Calculated properties

With r²SCAN+rVV10, we obtain for a free-standing (101) film of 6 cation layers cut from tetragonal (P42/nmc) Hf0.5Zr0.5O2 (indexed on a 3.6 × 3.6 × 5.2 Å cell, Hf and Zr in alternate planes, bare, doped with 1 La for Hf and 1 interstitial H per 45 Å² cell, dopants in the second cation layer) (remark: not checked against measurements; the doped film is only metastable) an average effective coordination number (ECN) of lanthanum atoms of 7.8, a mean La–ligand bond length of 2.451 Å, an average Bader charge on the lanthanum atoms of 2.16 e, a min. La–H dist. of 3.62 Å and an average change in bond vectors far from the dopants of 0.03 Å.